First-principles data

wurtzite GaN with Sc on 8.33% of the cation sites, (0001) film at 0% biaxial strain, one quasi-random Ga44Sc4N48 cell by r2SCAN+rVV10 => Ga effective coordination number 4.0, mean bond distance of Ga to its bonded neighbours 1.948 Å, Sc effective coordination number 4.0, mean bond distance of Sc to its bonded neighbours 2.063 Å, N effective coordination number 4.0, mean bond distance of N to its bonded neighbours 1.955 Å
dissociation of adsorbed C2H4 into 2 adsorbed CH2 on Rh(111) by optB88-vdW//rev-vdW-DF2 (remark: not checked against measurements) => surface reaction energy ΔE, each adsorbate in its own cell 0.42 eV
a Si dangling bond (backed by two Si and one O) near the interface of SiO2 on Si0.75Ge0.25(001) strained to Si, 0.7 Å into the Si0.75Ge0.25 from interface 2, total charge 0, reaction: Si• + H2 → Si-H + H by r2SCAN (remark: one path at one site in one model; the released atom ends up bonded, not free; only H's modes are counted; the same calculation in HSE06 missed its lab check) => ΔZPE of the forward barrier for H -0.130 eV, zero-point energy correction to the forward activation energy, with deuterium -0.092 eV, zero-point vibrational energy correction to the reverse activation barrier, ordinary hydrogen (¹H) -0.139 eV, ZPE correction to the reverse activation energy (D) -0.098 eV, ΔZPE of reaction for H 0.009 eV, zero-point energy contribution to ΔE of reaction, with deuterium 0.006 eV
Si–O bond cleavage in Si(OSiH3)(OH)F-OSiH3 (a cluster model of SiO2) by HF2⁻ in aqueous solution, 3 further explicit waters, etchant at 1 mol/L, associative path by PBE0-D3(BJ)/SMD//B3LYP-D4 (remark: this method missed its lab check; the change with temperature is unreliable) => common logarithm of the transition-state theory (TST) rate per bond per second in 1 molar etchant at 80 °C 3.8